First-principles data

r²SCAN+U gives interstitial C (C(i)) in HoY3Fe4Ge8O28 (space group P1) (remark: 4f moments left out) a volume that one added C atom takes up of 43.6 Å³ and a change of the cell's net moment with one C atom added of 0.00 μB.
DD-r²SCANH with spin-orbit coupling predicts that CuTa3O8 (space group P21/c) has an excess of the least direct gap over the band gap by DD-r2SCANH of 0.08 eV.
r2SCAN gives Nb5Mo3 (space group P4/mmm) an energy of formation of -0.1 eV per atom.
r2SCAN predicts that Y4Sn2C (space group I4/mmm) has a density of 5.49 g/cm³, an energy above competing phases of -13 meV/atom, a cohesive energy of 5.21 eV/atom and a states at Fermi level of 0.07 per eV per atom.